Calculated properties

According to r²SCAN, a NaSCN(111) slab (Pnma) has a surface energy of 0.17 J/m^2. At the r²SCAN+rVV10 level, a CdIn<sub>4</sub>As<sub>4</sub>Se(11-26) slab (R3m) shows a surface energy of 0.84 J/m^2. At the r²SCAN level, a LaIr<sub>3</sub>Ge<sub>2</sub>(10-11) slab (P6/mmm) shows a surface energy of 1.44 J/m^2. According to r²SCAN, an AgBi<sub>5</sub>S<sub>8</sub>(31-2) slab (C2/m) has a surface energy of 0.31 J/m^2. At the r²SCAN level, a Ti<sub>4</sub>Ni<sub>4</sub>Ge<sub>7</sub>(110) slab (I4/mmm) (spin-restricted) shows a surface energy of 1.54 J/m^2. According to r²SCAN, a FePd<sub>5</sub>As(113) slab (P4/mmm) has a surface energy of 1.44 J/m^2. At the r²SCAN level, the (103) surface of BaAg2In5 (Immm) shows a surface energy of 0.49 J/m^2. According to r²SCAN, the (101) surface of Cs3CoF5 (I4/mcm) has a surface energy of 0.25 J/m^2. According to r²SCAN, a Ti<sub>4</sub>BN<sub>2</sub>(023) slab (Cmcm) has a surface energy of 2.40 J/m^2. According to r²SCAN, a double perovskite LiLa<sub>2</sub>MoO<sub>6</sub>(011) slab has a surface energy of 0.86 J/m^2. According to r²SCAN, a MgNi<sub>2</sub>Si<sub>2</sub>(103) slab (I4/mmm) (spin-restricted) has a surface energy of 1.26 J/m^2. According to r²SCAN, a NaTa<sub>3</sub>N<sub>5</sub>(010) slab (Cmcm) has a surface energy of 1.04 J/m^2. At the r²SCAN level, the (110) surface of BeZnSi2P4 (I-42m) (remark: may be polar) shows a surface energy of 1.20 J/m^2. At the r²SCAN level, a BeSiAsP(22-3) slab (Cc) shows a surface energy of 1.14 J/m^2. According to r²SCAN, a Cr<sub>2</sub>VO<sub>6</sub>(110) slab (P4<sub>2</sub>/mnm) has a surface energy of 0.86 J/m^2. At the r²SCAN+rVV10 level, the (111) surface of GaGe2Sb (I-42d) shows a surface energy of 0.90 J/m^2.